Calculated properties

[LDA] Mg2SiSn (space group I4/mmm): formation energy = 0.0 eV per atom
[MACE-MPA-0 (machine-learned potential)] In3GaBi4S4 (space group P1) (remark: doubtful: it includes the strain energy of another functional's geometry): formation energy = -0.3 eV per atom
[rVV10] monoclinic ordered Ga0.25Sc0.75N (space group C2/m, No. 12) (remark: doubtful: it includes the strain energy of another functional's geometry): formation energy = -1.5 eV per atom
[PBEsol] tetragonal Cu6IrPt (space group P4/mmm, No. 123): formation energy = 0.0 eV per atom